Formula & Symmetry & Case & Theory & Remark & Result \\
\hline
NiSi & Pnma, No. 62 & B$_{\mathrm{i}}$ diffusion & r2SCAN+rVV10 on rescaled r2SCAN geometries & not checked against measurements; one hop wasn't confirmed by a DFT saddle, so a barrier may be higher & migration energy E$_{m}$ within the (001) plane excluding ZPE 1.10 eV; activation energy for migration in the (001) plane including r2SCAN zero-point energy 1.08 eV \\
Al$_{3}$Ru$_{2}$ & I4/mmm, No. 139 & B$_{\mathrm{i}}$ diffusion & r2SCAN+rVV10 on rescaled r2SCAN geometries & not checked against measurements & migration energy E$_{m}$ within the (001) plane excluding ZPE 1.84 eV; activation energy for migration in the (001) plane including r2SCAN zero-point energy 1.81 eV \\
Ti & P6$_{3}$/mmc, No. 194 & He$_{\mathrm{i}}$ diffusion & RPBE on rescaled r2SCAN geometries & not checked against measurements & migration energy E$_{m}$ within the (001) plane excluding ZPE 0.30 eV; activation energy for migration in the (001) plane including r2SCAN zero-point energy 0.24 eV \\
Ti$_{3}$SiC$_{2}$ & P6$_{3}$/mmc, No. 194 & O$_{\mathrm{i}}$ diffusion, at rest O takes a site of C and pushes that atom out & r²SCAN & not checked against measurements; the lowest interstitial has a host atom off its site, which may take a high barrier to reach; reaching this path from the most stable site may cost more & migration energy E$_{m}$ within the (001) plane excluding ZPE 1.20 eV; E$_{m}$ in the (001) plane (incl. ZPE) 1.17 eV \\
VSi$_{2}$ & P6$_{2}$22, No. 180 & Br$_{\mathrm{i}}$ diffusion, at rest Br takes a site of Si and pushes that atom out & r2SCAN+rVV10 on rescaled r2SCAN geometries & not checked against measurements; the lowest interstitial has a host atom off its site, which may take a high barrier to reach; in the undisturbed crystal it would dissolve less, bind to vacancies much more strongly and perhaps move faster; the small cell strains the saddle, raising its energy; by separate channels that join only at a higher energy & migration energy E$_{m}$ within the (001) plane excluding ZPE 1.75 eV; activation energy for migration in the (001) plane including r2SCAN zero-point energy 1.75 eV \\
TiB2 & P6/mmm & F migration by the interstitial mechanism & RPBE on rescaled r2SCAN geometries & not checked against measurements & migration energy E$_{m}$ within the (001) plane excluding ZPE 1.11 eV; activation energy for migration in the (001) plane including r2SCAN zero-point energy 1.07 eV \\
TaB$_{2}$ & P6/mmm, No. 191 & O$_{\mathrm{i}}$ diffusion & r²SCAN & not checked against measurements; the real crystal is probably full of vacancies, unlike this ideal one; a lower path may have been missed & migration energy E$_{m}$ within the (001) plane excluding ZPE 0.91 eV; E$_{m}$ in the (001) plane (incl. ZPE) 0.87 eV \\